Simulation summary

Ag2In2STe2Se (space group C2) by HSE06 -> Voigt–Reuss–Hill shear modulus 14.88 GPa, isotropic Young's modulus in the Voigt–Reuss–Hill (VRH) scheme 40.02 GPa, ΔH_mix relative to Ag2In2STe3 (C2) and Ag2In2SSe3 (C2) 9.809 meV per atom, Voigt-Reuss-Hill Poisson ratio ν_VRH 0.345, longitudinal sound velocity vl (polycrystalline) 3.352 km s⁻¹, transverse elastic wave velocity in the polycrystal 1.632 km s⁻¹
Y4Fe4InGa (space group C2/m, No. 12) by PET-OMat-S (machine-learned potential) -> Voigt–Reuss–Hill shear modulus 34.41 GPa, isotropic Young's modulus in the Voigt–Reuss–Hill (VRH) scheme 89.86 GPa, highest zone-center phonon frequency of the computed cell 340.7 1/cm, ΔH_mix relative to Y2Fe2In (Cmmm) and Y2Fe2Ga (Cmmm) 6.903 meV per atom, Voigt-Reuss-Hill Poisson ratio ν_VRH 0.306, longitudinal sound velocity vl (polycrystalline) 4.438 km s⁻¹
Sr2MoWO8 (space group I-4m2, No. 119) by MACE-MPA-0 (machine-learned potential) -> Voigt–Reuss–Hill shear modulus 20.39 GPa, isotropic Young's modulus in the Voigt–Reuss–Hill (VRH) scheme 54.94 GPa, highest zone-center phonon frequency of the computed cell 883.5 1/cm, ΔH_mix relative to SrWO4 (I41/amd) and SrMoO4 (I41/amd) -4.394 meV per atom, Voigt-Reuss-Hill Poisson ratio ν_VRH 0.347, longitudinal sound velocity vl (polycrystalline) 4.364 km s⁻¹
AsNO (space group Cc, No. 9) by MACE-MPA-0 (machine-learned potential) -> Voigt–Reuss–Hill shear modulus 18.66 GPa, isotropic Young's modulus in the Voigt–Reuss–Hill (VRH) scheme 45.28 GPa, Voigt-Reuss-Hill Poisson ratio ν_VRH 0.213, longitudinal sound velocity vl (polycrystalline) 3.770 km s⁻¹, transverse elastic wave velocity in the polycrystal 2.276 km s⁻¹, ΘD (elastic) 296.5 K
Cu8Pt3 (space group C2/m, No. 12) by EAM (force field) -> Voigt–Reuss–Hill shear modulus 50.70 GPa, isotropic Young's modulus in the Voigt–Reuss–Hill (VRH) scheme 137.6 GPa, highest zone-center phonon frequency of the computed cell 261.4 1/cm, Voigt-Reuss-Hill Poisson ratio ν_VRH 0.357, longitudinal sound velocity vl (polycrystalline) 4.057 km s⁻¹, transverse elastic wave velocity in the polycrystal 1.912 km s⁻¹
Ir2Cu3Al3 (space group P3m1, No. 156) by SevenNet-0 (machine-learned potential) -> Voigt–Reuss–Hill shear modulus 28.10 GPa, isotropic Young's modulus in the Voigt–Reuss–Hill (VRH) scheme 77.97 GPa, C11 176.2 GPa, C12 113.2 GPa, C13 75.06 GPa, C33 165.2 GPa
Mg4In2N (space group I4_1/amd, No. 141) by MACE-MPA-0 (machine-learned potential) -> Voigt–Reuss–Hill shear modulus 31.91 GPa, isotropic Young's modulus in the Voigt–Reuss–Hill (VRH) scheme 81.08 GPa, C11 94.93 GPa, C12 43.57 GPa, C13 41.71 GPa, C33 86.62 GPa
Na4H4Cl5F3 (space group Cm, No. 8) by PET-MAD-S 1.6+D3(BJ) (machine-learned potential) -> Voigt–Reuss–Hill shear modulus 8.42 GPa, isotropic Young's modulus in the Voigt–Reuss–Hill (VRH) scheme 22.08 GPa, highest zone-center phonon frequency of the computed cell 2449 1/cm, ΔH_mix relative to NaHF2 (Pnnm) and NaHCl2 (Pnnm) 19.59 meV per atom, Voigt-Reuss-Hill Poisson ratio ν_VRH 0.310, longitudinal sound velocity vl (polycrystalline) 3.887 km s⁻¹
PtAu4Ag4 (space group I4/mmm) by EAM (force field) -> Voigt–Reuss–Hill shear modulus 35.77 GPa, isotropic Young's modulus in the Voigt–Reuss–Hill (VRH) scheme 99.41 GPa, C11 218.2 GPa, C12 103.2 GPa, C13 134.8 GPa, C33 170.0 GPa
Na2CaBr4 (space group C2/m, No. 12) by PET-OMat-S (machine-learned potential) -> Voigt–Reuss–Hill shear modulus 5.84 GPa, isotropic Young's modulus in the Voigt–Reuss–Hill (VRH) scheme 15.52 GPa, highest zone-center phonon frequency of the computed cell 212.6 1/cm, Voigt-Reuss-Hill Poisson ratio ν_VRH 0.330, longitudinal sound velocity vl (polycrystalline) 2.752 km s⁻¹, transverse elastic wave velocity in the polycrystal 1.386 km s⁻¹
LiCd2GaSe2S2 (space group Fmm2) by MACE-MPA-0 (machine-learned potential) -> Voigt–Reuss–Hill shear modulus 16.72 GPa, isotropic Young's modulus in the Voigt–Reuss–Hill (VRH) scheme 44.00 GPa, highest zone-center phonon frequency of the computed cell 315.7 1/cm, ΔH_mix relative to LiCd2GaS4 (I-42m) and LiCd2GaSe4 (I-42m) 5.383 meV per atom, Voigt-Reuss-Hill Poisson ratio ν_VRH 0.316, longitudinal sound velocity vl (polycrystalline) 3.799 km s⁻¹
TiCr3CuTe8 (space group R3m, No. 160) by SevenNet-l3i5 (machine-learned potential) -> Voigt–Reuss–Hill shear modulus 12.42 GPa, isotropic Young's modulus in the Voigt–Reuss–Hill (VRH) scheme 33.22 GPa, highest zone-center phonon frequency of the computed cell 230.8 1/cm, ΔH_mix relative to Ti4CuTe8 (F-43m) and Cr4CuTe8 (F-43m) -2.644 meV per atom, Voigt-Reuss-Hill Poisson ratio ν_VRH 0.337, longitudinal sound velocity vl (polycrystalline) 2.844 km s⁻¹
Ta6Al7 (space group R-3m, No. 166) by EAM (force field) -> Voigt–Reuss–Hill shear modulus 33.71 GPa, isotropic Young's modulus in the Voigt–Reuss–Hill (VRH) scheme 92.86 GPa, C11 174.3 GPa, C12 105.3 GPa, C13 100.0 GPa, C33 174.9 GPa
Bi4Sb2Se9 (space group C2/m, No. 12) by PET-MAD-S 1.6+D3(BJ) (machine-learned potential) -> Voigt–Reuss–Hill shear modulus 14.59 GPa, isotropic Young's modulus in the Voigt–Reuss–Hill (VRH) scheme 38.03 GPa, highest zone-center phonon frequency of the computed cell 193.7 1/cm, ΔH_mix relative to Bi2Se3 (P-3m1) and Sb2Se3 (P-3m1) -2.883 meV per atom, Voigt-Reuss-Hill Poisson ratio ν_VRH 0.303
Sc2Zr2Se3S3 (space group Pm, No. 6) by SevenNet-0 (machine-learned potential) -> Voigt–Reuss–Hill shear modulus 24.13 GPa, isotropic Young's modulus in the Voigt–Reuss–Hill (VRH) scheme 57.72 GPa, highest zone-center phonon frequency of the computed cell 298.8 1/cm, ΔH_mix relative to ScZrSe3 (P-6c2) and ScZrS3 (P-6c2) 0.029 meV per atom, Voigt-Reuss-Hill Poisson ratio ν_VRH 0.196, longitudinal sound velocity vl (polycrystalline) 3.871 km s⁻¹
K2TaNbO6 (space group Fm-3m, No. 225) by LDA -> Voigt–Reuss–Hill shear modulus 134.2 GPa, isotropic Young's modulus in the Voigt–Reuss–Hill (VRH) scheme 334.1 GPa, ΔH_mix relative to KTaO3 (Pm-3m) and KNbO3 (Pm-3m) 0.545 meV per atom, Voigt-Reuss-Hill Poisson ratio ν_VRH 0.245, longitudinal sound velocity vl (polycrystalline) 8.124 km s⁻¹, transverse elastic wave velocity in the polycrystal 4.722 km s⁻¹
CdHg4Se3S2 (space group P1, No. 1) by PET-OMAD-S (machine-learned potential) -> Voigt–Reuss–Hill shear modulus 13.94 GPa, isotropic Young's modulus in the Voigt–Reuss–Hill (VRH) scheme 38.44 GPa, highest zone-center phonon frequency of the computed cell 263.1 1/cm, ΔH_mix relative to CdHg4Se5 (I-4) and CdHg4S5 (I-4) 4.504 meV per atom, Voigt-Reuss-Hill Poisson ratio ν_VRH 0.379, longitudinal sound velocity vl (polycrystalline) 3.104 km s⁻¹
Cu2Ag3Al4 (space group Fmm2, No. 42) by EAM (force field) -> Voigt–Reuss–Hill shear modulus 38.37 GPa, isotropic Young's modulus in the Voigt–Reuss–Hill (VRH) scheme 104.1 GPa, highest zone-center phonon frequency of the computed cell 273.6 1/cm, ΔH_mix relative to Cu5Al4 (I4/mmm) and Ag5Al4 (I4/mmm) 8.541 meV per atom, Voigt-Reuss-Hill Poisson ratio ν_VRH 0.356, longitudinal sound velocity vl (polycrystalline) 5.129 km s⁻¹
Cs4PdPtTe4 (space group C2/m) by PET-OMAD-S (machine-learned potential) -> Voigt–Reuss–Hill shear modulus 7.45 GPa, isotropic Young's modulus in the Voigt–Reuss–Hill (VRH) scheme 20.08 GPa, highest zone-center phonon frequency of the computed cell 196.4 1/cm, ΔH_mix relative to Cs2PdTe2 (Immm) and Cs2PtTe2 (Immm) -0.128 meV per atom, Voigt-Reuss-Hill Poisson ratio ν_VRH 0.348, longitudinal sound velocity vl (polycrystalline) 2.304 km s⁻¹
MgZr2Pt (space group P4mm, No. 99) by EAM (force field) -> Voigt–Reuss–Hill shear modulus 21.55 GPa, isotropic Young's modulus in the Voigt–Reuss–Hill (VRH) scheme 60.64 GPa, C11 123.1 GPa, C12 95.32 GPa, C13 108.4 GPa, C33 110.4 GPa
Ba4Se3Te (space group Pmmm, No. 47) by MACE-MPA-0 (machine-learned potential) -> Voigt–Reuss–Hill shear modulus 21.69 GPa, isotropic Young's modulus in the Voigt–Reuss–Hill (VRH) scheme 54.19 GPa, Voigt-Reuss-Hill Poisson ratio ν_VRH 0.249, longitudinal sound velocity vl (polycrystalline) 3.649 km s⁻¹, transverse elastic wave velocity in the polycrystal 2.108 km s⁻¹, ΘD (elastic) 205.7 K
Ba2MgB2S6 (space group C2/m, No. 12) by PET-MAD-S 1.6 (machine-learned potential) -> Voigt–Reuss–Hill shear modulus 19.70 GPa, isotropic Young's modulus in the Voigt–Reuss–Hill (VRH) scheme 51.36 GPa, Voigt-Reuss-Hill Poisson ratio ν_VRH 0.304, longitudinal sound velocity vl (polycrystalline) 4.516 km s⁻¹, transverse elastic wave velocity in the polycrystal 2.398 km s⁻¹, ΘD (elastic) 282.2 K
AgAuHg2S2 (space group P-1) by MACE-MPA-0 (machine-learned potential) -> Voigt–Reuss–Hill shear modulus 5.06 GPa, isotropic Young's modulus in the Voigt–Reuss–Hill (VRH) scheme 14.01 GPa, Voigt-Reuss-Hill Poisson ratio ν_VRH 0.385, longitudinal sound velocity vl (polycrystalline) 1.827 km s⁻¹, transverse elastic wave velocity in the polycrystal 0.790 km s⁻¹, ΘD (elastic) 89.35 K
Fe5Ni3B4 (space group Amm2, No. 38) by MACE-MPA-0 (machine-learned potential) -> Voigt–Reuss–Hill shear modulus 121.8 GPa, isotropic Young's modulus in the Voigt–Reuss–Hill (VRH) scheme 309.2 GPa, highest zone-center phonon frequency of the computed cell 524.3 1/cm, Voigt-Reuss-Hill Poisson ratio ν_VRH 0.270, longitudinal sound velocity vl (polycrystalline) 7.077 km s⁻¹, transverse elastic wave velocity in the polycrystal 3.972 km s⁻¹